First-principles data

Crystal	Space group	Case	Method	Result
Ta2MoVS8	Pmm2, #25	neutral S vacancy (next to 1 Mo and 2 Ta), periodic cell with 24 atoms	r2SCAN+D3(BJ)	D(E) averaged from about 0.4 eV below to about 0.4 eV above E_F 0.313 states/eV per atom; spin polarization near E_F -21.08 %; total magnetization of the cell 4.896 μB; largest single-site spin moment (m_max) 1.308 μB
Ba2MgAu4Si3	P-4m2, #115	neutral N in an interstitial position, periodic cell with 40 atoms	HSE06	D(E) averaged from about 0.4 eV below to about 0.4 eV above E_F 0.302 states/eV per atom
ScTe	P6_3/mmc, #194	Ta dopant on a Sc site, 1 of 16 replaced	r2SCAN	D(E) averaged from about 0.4 eV below to about 0.4 eV above E_F 0.676 states/eV per atom
Y3PtAl3Ge2	P-62m	neutral Ge-on-Al antisite, 27-atom cell	HSE06	D(E) averaged from about 0.4 eV below to about 0.4 eV above E_F 0.318 states/eV per atom
Y2Pt3PdGa4	C222	Zn substituting for Ga (site 2 of 3), 1 in 12	r2SCAN+rVV10	D(E) averaged from about 0.4 eV below to about 0.4 eV above E_F 0.501 states/eV per atom
quadruple perovskite YFe4Cu3O12	Im-3	Mn substituting for Fe, 1 in 8	PBEsol	D(E) averaged from about 0.4 eV below to about 0.4 eV above E_F 0.590 states/eV per atom; spin polarization near E_F -33.07 %; total magnetization of the cell 11.33 μB; largest single-site spin moment (m_max) 2.188 μB
Nb2CoRh	C2/m, #12	-	mBEEF	D(E) averaged from about 0.4 eV below to about 0.4 eV above E_F 0.970 states/eV per atom
ordered W0.5Mo0.5Rh	I4/mmm, #139	-	TM	D(E) averaged from about 0.4 eV below to about 0.4 eV above E_F 0.597 states/eV per atom